Simulation summary

Crystal	Symmetry	System	Theory	Remark	Result
Ta3W5C3N5	Pm	-	DFT (r2SCAN)	-	D(E) averaged from about 0.4 eV below to about 0.4 eV above EF 0.406 states/eV per atom
BaNi2Ge	R-3m	-	DFT (r2SCAN)	-	D(E) averaged from about 0.4 eV below to about 0.4 eV above EF 0.650 states/eV per atom
orthorhombic PdRh2Y5	Fmmm, orthorhombic	neutral Y-on-Rh antisite defect, cell size N_atoms = 32	hybrid DFT (HSE06)	-	D(E) averaged from about 0.4 eV below to about 0.4 eV above EF 0.787 states/eV per atom
L12 Fe3Ga	-	Pt on the Fe site, 8.33% Pt doping	DFT (r2SCAN)	-	D(E) averaged from about 0.4 eV below to about 0.4 eV above EF 0.465 states/eV per atom; spin polarization near EF -37.16 %; cell spin magnetic moment 27.83 μ_B; largest on-site spin moment 2.720 μ_B
Mg4Au3As	R-3m	Ag substituting for Au (14-fold site), 1 in 12	DFT (r2SCAN)	-	D(E) averaged from about 0.4 eV below to about 0.4 eV above EF 0.260 states/eV per atom
MnCoP6	C2/m	neutral P vacancy (site 2 of 4), 32-atom cell	DFT (PBEsol)	-	D(E) averaged from about 0.4 eV below to about 0.4 eV above EF 0.454 states/eV per atom; spin polarization near EF -50.21 %; cell spin magnetic moment 4.676 μ_B; largest on-site spin moment 1.327 μ_B
ordered WSe0.5Te1.5	-	neutral W vacancy (next to 2 Se, 4 Te and 2 W) in a sheet, cell size N_atoms = 36	DFT (r2SCAN)	-	D(E) averaged from about 0.4 eV below to about 0.4 eV above EF 0.234 states/eV per atom
orthorhombic GaIn3Rh4Zr4	Imm2, orthorhombic	-	hybrid DFT (HSE06)	-	D(E) averaged from about 0.4 eV below to about 0.4 eV above EF 0.562 states/eV per atom
tetragonal Ag3CuZn12	P4/mmm, tetragonal	-	HISS	-	D(E) averaged from about 0.4 eV below to about 0.4 eV above EF 0.224 states/eV per atom
hexagonal Al3NiTi2	P6_3/mmc, hexagonal	-	DFT (PBEsol)	-	D(E) averaged from about 0.4 eV below to about 0.4 eV above EF 0.926 states/eV per atom; spin polarization near EF -7.08 %; Voigt–Reuss–Hill shear modulus 95.31 GPa; E_VRH 230.9 GPa; c11 257.2 GPa; c12 57.05 GPa
tetragonal AuCu5Pt2	I4/mmm, tetragonal	neutral Cu vacancy (next to 2 Au, 6 Cu and 4 Pt), cell size N_atoms = 32	DFT (r2SCAN)	-	D(E) averaged from about 0.4 eV below to about 0.4 eV above EF 0.422 states/eV per atom
hexagonal Co12P7Sc2	P-6, hexagonal	-	DFT (r2SCAN)	doubtful: the average over energy may be far from the value at the Fermi level itself, and can even change the other way	D(E) averaged from about 0.4 eV below to about 0.4 eV above EF 0.447 states/eV per atom; spin polarization near EF 10.66 %
hexagonal Hf6NiSi2	P-62m, hexagonal	-	hybrid DFT (HSE06)	-	D(E) averaged from about 0.4 eV below to about 0.4 eV above EF 0.591 states/eV per atom
NiCu4Al2	R3m	Pd substituting for Cu (site 1 of 4), 6.25% Pd	r2SCAN+rVV10	-	D(E) averaged from about 0.4 eV below to about 0.4 eV above EF 0.405 states/eV per atom
TaMoIr2Co4	Amm2	-	DFT (r2SCAN)	-	D(E) averaged from about 0.4 eV below to about 0.4 eV above EF 0.624 states/eV per atom; spin polarization near EF -23.17 %; largest on-site spin moment 1.240 μ_B
trigonal BGa2Mg3Ru3	P31m, trigonal	Hg on the Ga site, 1 in every 6 substituted	BEEF-vdW	-	D(E) averaged from about 0.4 eV below to about 0.4 eV above EF 0.620 states/eV per atom
orthorhombic In8IrLa2	Cmmm, orthorhombic	Hf on the La site, 1 in every 6 substituted	MS0	-	D(E) averaged from about 0.4 eV below to about 0.4 eV above EF 0.377 states/eV per atom
MgIn2Ga9	P4/mmm	neutral In-on-Ga antisite (site 1 of 4), 24-atom cell	DFT (PBEsol)	-	D(E) averaged from about 0.4 eV below to about 0.4 eV above EF 0.412 states/eV per atom
triclinic Ge3Mo8Si3Ti2	P1, triclinic	neutral Ge vacancy (next to 2 Ge and 8 Mo), cell size N_atoms = 32	HSE12s	-	D(E) averaged from about 0.4 eV below to about 0.4 eV above EF 0.421 states/eV per atom
monoclinic BaSb3	C2/m, monoclinic	Ge on the Sb site (3-fold site), 1 in every 24 substituted	r2SCAN+SOC	-	D(E) averaged from about 0.4 eV below to about 0.4 eV above EF 0.153 states/eV per atom
cubic CdO	Fm-3m, cubic	Bi on the Cd site, 1 in every 16 substituted	M11-L	-	D(E) averaged from about 0.4 eV below to about 0.4 eV above EF 0.051 states/eV per atom
trigonal Al3IrNiRh	P3m1, trigonal	Hg on the Al site (next to 3 Ir, 2 Ni and 3 Rh), 1 in every 18 substituted	DFT (r2SCAN)	-	D(E) averaged from about 0.4 eV below to about 0.4 eV above EF 0.477 states/eV per atom
tetragonal AlCrMn	I4mm, tetragonal	vanadium on the Cr site, 1 in every 9 substituted	r2SCAN+rVV10	-	D(E) averaged from about 0.4 eV below to about 0.4 eV above EF 0.582 states/eV per atom
Ru2PtAl3	Cmmm	neutral Al vacancy (14-fold site), 24-atom cell	HISS+SOC	-	D(E) averaged from about 0.4 eV below to about 0.4 eV above EF 0.312 states/eV per atom
hexagonal NiSiTa	P-62m, hexagonal	-	hybrid DFT (HSE06)	-	D(E) averaged from about 0.4 eV below to about 0.4 eV above EF 0.438 states/eV per atom
LaYSc6	P-6m2	Zr substituting for Sc (site 2 of 2), 5.56% Zr	hybrid DFT (HSE06)	-	D(E) averaged from about 0.4 eV below to about 0.4 eV above EF 1.275 states/eV per atom
hexagonal AlAu	P-6m2, hexagonal	-	HSE12s	-	D(E) averaged from about 0.4 eV below to about 0.4 eV above EF 0.243 states/eV per atom
Ga8Al2N4As5P	Pm	-	vdW-DF-C09	-	D(E) averaged from about 0.4 eV below to about 0.4 eV above EF 0.100 states/eV per atom
Ca2PdCuP2	P-6m2	neutral Ca vacancy, 24-atom cell	r2SCAN+D3(BJ)	-	D(E) averaged from about 0.4 eV below to about 0.4 eV above EF 0.424 states/eV per atom
orthorhombic Au3Ba2	Cmcm, orthorhombic	-	DFT (PBEsol)	-	D(E) averaged from about 0.4 eV below to about 0.4 eV above EF 0.501 states/eV per atom
tetragonal Rh9W2Zn	P4/mmm, tetragonal	Ga on the Zn site, 1 in every 4 substituted	DFT (r2SCAN)	-	D(E) averaged from about 0.4 eV below to about 0.4 eV above EF 0.693 states/eV per atom
hexagonal Co3Ga2Y	P6/mmm, hexagonal	-	HSE12	-	D(E) averaged from about 0.4 eV below to about 0.4 eV above EF 0.282 states/eV per atom; spin polarization near EF -3.33 %; largest on-site spin moment 1.992 μ_B